First-principles data

Task: estimate the r2SCAN meta-GGA result for BeB2O4 (space group R-3).
Answer: volume per atom 7.1 Å^3/atom

Task: estimate the r2SCAN meta-GGA result for Sc18Zr6TaAl15C32 (space group Cm).
Answer: volume per atom 12.4 Å^3/atom

Q: What does r2SCAN+rVV10 give for CaMgTe2 (space group R-3m)?
A: The volume per atom is 28.9 Å^3/atom.

Task: estimate the r2SCAN meta-GGA result for LiBa32Y16O48F15 (space group Cm).
Answer: volume per atom 18.8 Å^3/atom

Q: What does r2SCAN meta-GGA give for BaLaS2 (space group R-3m)?
A: The volume per atom is 28.7 Å^3/atom.

Task: estimate the r2SCAN+rVV10 result for Ba4SrNiBi2 (space group Pbam).
Answer: volume per atom 39.3 Å^3/atom

Task: estimate the r2SCAN+rVV10 result for BaLu2Sn2Se (space group Pmmn).
Answer: volume per atom 28.5 Å^3/atom

Task: estimate the r2SCAN+rVV10 result for Ga6AlAs4Te4 (space group F-43m).
Answer: volume per atom 26.2 Å^3/atom

Task: estimate the r2SCAN meta-GGA result for ZnBeAlPN4 (space group Pc).
Answer: volume per atom 9.4 Å^3/atom

Q: What does r2SCAN+rVV10 give for Na2EuInSb2 (space group Pmc2_1)?
A: The volume per atom is 29.7 Å^3/atom.

Task: estimate the r2SCAN meta-GGA result for BiW2Se2S2BrCl2 (space group P1).
Answer: volume per atom 25.9 Å^3/atom

Q: What does r2SCAN+rVV10 give for Co2ZnGa4Ge (space group P2)?
A: The volume per atom is 15.0 Å^3/atom.